{"compound": "V4MoFe3", "space_group": "Pmmm", "method": "r²SCAN", "volume-normalised absorption cross-section of a small spherical particle in water over 400–700 nm [μm²/μm³]": 9.6, "volume-normalised absorption cross-section of a small spherical particle in water over 700–1350 nm [μm²/μm³]": 4.6}
{"compound": "Y3Cu4Ge2Si2", "space_group": "Immm", "method": "r²SCAN", "volume-normalised absorption cross-section of a small spherical particle in water over 400–700 nm [μm²/μm³]": 12, "volume-normalised absorption cross-section of a small spherical particle in water over 700–1350 nm [μm²/μm³]": 4.9}
{"compound": "Pt5AgGe", "space_group": "P4/mmm", "method": "r²SCAN", "volume-normalised absorption cross-section of a small spherical particle in water over 400–700 nm [μm²/μm³]": 17, "volume-normalised absorption cross-section of a small spherical particle in water over 700–1350 nm [μm²/μm³]": 3.9}
{"compound": "MgAg5Zn6", "space_group": "Immm", "method": "r²SCAN", "volume-normalised absorption cross-section of a small spherical particle in water over 400–700 nm [μm²/μm³]": 13, "volume-normalised absorption cross-section of a small spherical particle in water over 700–1350 nm [μm²/μm³]": 2.7}
{"compound": "HfPt6In", "space_group": "P4/mmm", "method": "r²SCAN", "volume-normalised absorption cross-section of a small spherical particle in water over 400–700 nm [μm²/μm³]": 9.3, "volume-normalised absorption cross-section of a small spherical particle in water over 700–1350 nm [μm²/μm³]": 2.8}
{"compound": "Sc2TiIr3", "space_group": "Cmmm", "method": "r²SCAN", "volume-normalised absorption cross-section of a small spherical particle in water over 400–700 nm [μm²/μm³]": 14, "volume-normalised absorption cross-section of a small spherical particle in water over 700–1350 nm [μm²/μm³]": 5.7}
{"compound": "NbCoRhCu", "space_group": "F-43m", "method": "r²SCAN", "volume-normalised absorption cross-section of a small spherical particle in water over 400–700 nm [μm²/μm³]": 8.5, "volume-normalised absorption cross-section of a small spherical particle in water over 700–1350 nm [μm²/μm³]": 3.7}
{"compound": "LaPdGa11", "space_group": "C2/m", "method": "r²SCAN", "volume-normalised absorption cross-section of a small spherical particle in water over 400–700 nm [μm²/μm³]": 7.1, "volume-normalised absorption cross-section of a small spherical particle in water over 700–1350 nm [μm²/μm³]": 1.9}
{"compound": "Ca2Pd3Ga4", "space_group": "Cmce", "method": "r²SCAN", "volume-normalised absorption cross-section of a small spherical particle in water over 400–700 nm [μm²/μm³]": 26, "volume-normalised absorption cross-section of a small spherical particle in water over 700–1350 nm [μm²/μm³]": 3.8}
{"compound": "La5ON4", "space_group": "Immm", "method": "r²SCAN", "volume-normalised absorption cross-section of a small spherical particle in water over 400–700 nm [μm²/μm³]": 8.5, "volume-normalised absorption cross-section of a small spherical particle in water over 700–1350 nm [μm²/μm³]": 20}
{"compound": "Nb3Sb2S6", "space_group": "P6_3/mcm", "method": "r²SCAN", "volume-normalised absorption cross-section of a small spherical particle in water over 400–700 nm [μm²/μm³]": 11, "volume-normalised absorption cross-section of a small spherical particle in water over 700–1350 nm [μm²/μm³]": 3.7}
{"compound": "Ca2Pt7AlP3", "space_group": "I-4m2", "method": "r²SCAN", "volume-normalised absorption cross-section of a small spherical particle in water over 400–700 nm [μm²/μm³]": 17, "volume-normalised absorption cross-section of a small spherical particle in water over 700–1350 nm [μm²/μm³]": 4.0}